First-principles data

| Formula | Space group | System | Theory | Remark | Calculated band gap E<sub>g</sub> [eV] |
|---|---|---|---|---|---|
| C4 O1 Sn5 | R-3m, No. 166 | - | HISS | - | 0.00 |
| Hf1 Mg1 N1 Sn1 | Cmcm, No. 63 | with the lattice vectors of HfSnZnN | HISS | - | 0.00 |
| O5 Pd1 Ra1 Sr2 | Immm, No. 71 | - | HSE06 | doubtful | 1.10 |
| Au2 Pb3 | P6<sub>3</sub>/mmc, No. 194 | - | LAK | - | 0.00 |